Calculated properties

PBEsol ΔSCF on r2SCAN geometries gives Ti on Hf's site next to a vacancy of O in monoclinic HfO2 in P21/c (charge +2, on the O site with 3 Hf at 2.04 to 2.14 Å, atom: Hf with 6 O at 2.03 to 2.20 Å, 2.3 Å from the defect) (remark: such values missed their lab check, which had only other elements; the frozen core may make Hf's shifts 10 to 20% too large) a core-level Hf 4f binding-energy shift (relative to the perfect crystal) of 0.53 eV.